Simulation summary

Si, substitutional Mo impurity, charge -1, spin 1/2, about D2d symmetry, nucleus: Si with 4 Si at 2.35 to 2.36 Å, 4.51 Å from the atom with the most spin, mean of 8 alike; r2SCAN on HSE06 geometries (remark: the isotropic part lacks core polarization); ²⁹Si a_iso: 2.54 MHz; anisotropic ²⁹Si hyperfine constant b (A∥ = a + 2b): -0.24 MHz
low quartz (SiO2), Cu substituting for Si, charge -1, spin 1, about C2 symmetry, nucleus: Si with 4 O at 1.59 to 1.63 Å, 3.11 Å from the atom with the most spin, mean of 2 alike; PBEsol on HSE06 geometries (remark: the isotropic part lacks core polarization); ²⁹Si a_iso: -1.44 MHz; anisotropic ²⁹Si hyperfine constant b (A∥ = a + 2b): -1.24 MHz